## the second transition state in the aqueous cleavage of the Si-O bond of Si(CH2Cl)(OH)2-OSiH3 (a cluster model of a low-k film or a silane's monolayer) by F⁻, 3 further explicit waters, etchant at 1 mol/L, associative path; at this point: Si-O breaks
B3LYP-D4/C-PCM results
d(Si–O) for the bond to the leaving group: 2.365 Å
modulus of the imaginary frequency ωi: 136 cm-1

## wurtzite Ga₀.₇₅Sc₀.₂₅N alloyed with Lu at 2.08% of the cation sites, 0 GPa, Ga₃₅Sc₁₂LuN₄₈ quasirandom supercell, single configuration, one polar domain
hybrid DFT (HSE06) results
remark: not checked against measurements
piezoelectric modulus e33: 1.51 C/m²
piezoelectric modulus e31: -0.50 C/m²
piezoelectric modulus e15: -0.26 C/m²
effective thin-film piezoelectric coefficient e31,f: -1.17 C/m²

## Mo(110) with half a monolayer of O adsorbed at three-fold hollows in a (2×1) pattern, O atom (bonded to C, and to 3 Mo of the surface) of intact adsorbed hexafluoroacetylacetone (enol), 0.89 nm⁻² coverage
RPBE ΔSCF on r²SCAN+rVV10 geometries results
remark: not checked against measurements; at best metastable, as a reacted form is lower
core-level O 1s binding-energy shift (relative to O bonded to C in gaseous Hhfac, after adding the adsorbate-free surface's work function): -1.61 eV

## alpha-quartz SiO₂ in P3₂21, Si interstitial, charge +3, spin 1/2, about C1 symmetry, nucleus: O with 3 Si at 1.71 to 1.77 Å, 1.77 Å from the atom with the most spin
r²SCAN on HSE06 geometries results
remark: this charge is never the stable one; in a test radical the isotropic part was over 25% off the all-electron value
¹⁷O isotropic hyperfine coupling constant: -80.6 MHz
b(¹⁷O) in A∥ = a + 2b: -10.3 MHz